DFT results

| crystal | system | functional | remark | Hirshfeld charge on the Mg atom [e] | Hirshfeld charge on the cyclopentadienyl ligand [e] | Hirshfeld charge on the diethylamido ligand [e] | Hirshfeld spin population on the Mg atom | Hirshfeld spin population on the cyclopentadienyl ligand | Hirshfeld spin population on the diethylamido ligand |
|---|---|---|---|---|---|---|---|---|---|
| gaseous MgCp(NEt2)⁻ | doublet, anion of: (cyclopentadienyl)(diethylamido)magnesium | ωB97X-D3(BJ) | the ion is at best metastable | 0.16 | -0.56 | -0.60 | 0.69 | 0.16 | 0.15 |